Calculated properties

monoclinic Cs3F10KNa2O2Y2 in C2/c, element: O; BSE on r2SCAN; BSE depth of the lowest-energy O K-edge XAS peak below the CBM 5.9 eV; linear dichroism at the O 1s absorption edge 17.26 Mb